Calculated properties

tetragonal InB4P3As2 (I-4m2)
functional: HSE06
density of states within about 0.2 eV of the Fermi level: 0.145 states/eV per atom

tetragonal TaRu5Al4 (P4/mmm)
functional: BLYP
density of states within about 0.2 eV of the Fermi level: 0.631 states/eV per atom

Zn2LaInSi (I4mm), on the lattice of Mg2LaInSi
functional: optB88-vdW
density of states within about 0.2 eV of the Fermi level: 0.634 states/eV per atom

ZrTiSe3Te (P3m1)
functional: HSE06
density of states within about 0.2 eV of the Fermi level: 0.139 states/eV per atom

KFePb2O6 (R3)
functional: GGA-PBEsol
remark: not the ground state
density of states within about 0.2 eV of the Fermi level: 0.268 states/eV per atom
spin polarisation near the Fermi level: 7.27 %
shear modulus (Hill average): 29.17 GPa
Young's modulus (Hill average): 77.90 GPa
elastic constant C11: 164.6 GPa
elastic constant C12: 100.8 GPa

trigonal TiSnTaS6 (P3m1)
functional: PBEsol+SOC
density of states within about 0.2 eV of the Fermi level: 0.312 states/eV per atom

orthorhombic V2Zn5In (C222)
functional: v2-sregTM
density of states within about 0.2 eV of the Fermi level: 0.406 states/eV per atom
spin polarisation near the Fermi level: -87.11 %
largest spin moment on one atom: 2.047 μB

orthorhombic WPt (Pmma)
functional: HISS+SOC
density of states within about 0.2 eV of the Fermi level: 0.322 states/eV per atom
mean Fermi velocity: 6.541 10⁵ m/s

WSi2C3 (Imm2)
functional: r²SCAN
density of states within about 0.2 eV of the Fermi level: 0.374 states/eV per atom

orthorhombic RuRh3 (Cmmm)
functional: BEEF-vdW
density of states within about 0.2 eV of the Fermi level: 1.341 states/eV per atom
mean Fermi velocity: 4.541 10⁵ m/s

cubic ZrNi4Ag (F-43m), +2.4% biaxial strain in the (001) plane, other dimensions held
functional: MVS
density of states within about 0.2 eV of the Fermi level: 0.721 states/eV per atom

cubic RhSn2 (Fm-3m), -2% biaxial strain in the (001) plane
functional: WC
density of states within about 0.2 eV of the Fermi level: 0.379 states/eV per atom
mean Fermi velocity: 8.257 10⁵ m/s
energy relative to the unstrained cell: 7.986 meV/atom
mean in-plane stress, positive in tension: -3.095 GPa

tetragonal Ti2NiPd (P4mm)
functional: HSE06
density of states within about 0.2 eV of the Fermi level: 0.588 states/eV per atom
mean Fermi velocity: 3.225 10⁵ m/s

tetragonal HfTiAl2 (P4/mmm), +1.5% shear strain between [001] and [110]
functional: WC+SOC
density of states within about 0.2 eV of the Fermi level: 0.838 states/eV per atom
mean Fermi velocity: 3.935 10⁵ m/s

D022 VAl3 (I4/mmm), +1% biaxial strain in the (110) plane, other dimensions held
functional: r²SCAN
density of states within about 0.2 eV of the Fermi level: 0.218 states/eV per atom
mean Fermi velocity: 2.025 10⁵ m/s
energy relative to the unstrained cell: 3.135 meV/atom
mean in-plane stress, positive in tension: 3.382 GPa

tetragonal Ag2CuSiTe4 (I-42m), +2% uniaxial strain along [001]
functional: r²SCAN
density of states within about 0.2 eV of the Fermi level: 0.468 states/eV per atom
energy relative to the unstrained cell: 1.056 meV/atom
uniaxial stress, positive in tension: 0.682 GPa

rhombohedral Ir4NiSi2 (R-3m), +4.5% biaxial strain in the (0001) plane, other dimensions held
functional: rMGGAC
density of states within about 0.2 eV of the Fermi level: 0.611 states/eV per atom

cubic Zr2MoAu (Fm-3m)
functional: MS-PBEl
density of states within about 0.2 eV of the Fermi level: 0.786 states/eV per atom
mean Fermi velocity: 4.154 10⁵ m/s

corundum-type V2O3 (R-3c)
functional: PBEsol+SOC
density of states within about 0.2 eV of the Fermi level: 0.674 states/eV per atom
largest spin moment on one atom: 1.147 μB
largest orbital moment on one atom, in size: 0.019 μB
lab value: ordered moment 1.2 μB (for V)

tetragonal YZnSn2 (P4/nmm)
functional: LDA
density of states within about 0.2 eV of the Fermi level: 0.394 states/eV per atom

Sr2RhGaN (P4/mmm)
functional: optPBE-vdW
density of states within about 0.2 eV of the Fermi level: 0.625 states/eV per atom

VW7 (P4/mmm)
functional: SCAN+rVV10
density of states within about 0.2 eV of the Fermi level: 0.365 states/eV per atom

tetragonal MgPtNiZn (I-4m2)
functional: AM05
density of states within about 0.2 eV of the Fermi level: 0.278 states/eV per atom
mean Fermi velocity: 8.347 10⁵ m/s

orthorhombic IrAl5 (Pmmm), +1.6% biaxial strain in the (010) plane
functional: optB88-vdW
density of states within about 0.2 eV of the Fermi level: 0.357 states/eV per atom

B2 TiIr
functional: HISS
density of states within about 0.2 eV of the Fermi level: 1.450 states/eV per atom
energy relative to the Cmmm structure: 268.7 meV/atom

NaReCl6 (R-3)
functional: r²SCAN
remark: doubtful: the average over energy may be far from the value at the Fermi level itself, and can even change the other way
density of states within about 0.2 eV of the Fermi level: 0.527 states/eV per atom

rhombohedral LaPd2Sb (R-3m)
functional: HSE06
density of states within about 0.2 eV of the Fermi level: 0.299 states/eV per atom
mean Fermi velocity: 7.273 10⁵ m/s

monoclinic CaCu2Sn2 (C2/m), -0.5% uniaxial strain along [001]
functional: r²SCAN
density of states within about 0.2 eV of the Fermi level: 0.355 states/eV per atom
energy relative to the unstrained cell: 0.171 meV/atom
uniaxial stress, positive in tension: -0.496 GPa

tetragonal ZrInGa2 (I-4m2)
functional: SCAN
density of states within about 0.2 eV of the Fermi level: 0.258 states/eV per atom
mean Fermi velocity: 8.207 10⁵ m/s

BaRu2O6 (P-31m)
functional: MGGAC
density of states within about 0.2 eV of the Fermi level: 0.616 states/eV per atom

rhombohedral CuGePS (R3m)
functional: WC
density of states within about 0.2 eV of the Fermi level: 0.085 states/eV per atom

cubic HfZr3N (Pm-3m)
functional: sX-LDA
density of states within about 0.2 eV of the Fermi level: 0.829 states/eV per atom